At the PBEsol on r²SCAN+rVV10 geometries level, a t-HfO2 (112) slab in vacuum (P42/nmc, 8 cation layers) (Miller indices refer to a 3.6 × 3.6 × 5.2 Å cell, 1×2 supercell, clean surfaces) (remark: not checked against measurements) shows an E_rel of the parent crystal (reference: bulk monoclinic P21/c) of 134.8 meV per cation. According to r²SCAN on r²SCAN+rVV10 geometries, a t-Hf0.5Zr0.5O2 (100) slab in vacuum (P42/nmc, 10 cation layers) (orientation given in the axes of a 3.6 × 3.6 × 5.2 Å cell, Hf planes alternating with Zr planes, both faces clean) (remark: not checked against measurements) has an E_rel of the parent crystal (reference: bulk monoclinic P21/c) of 113.7 meV per cation.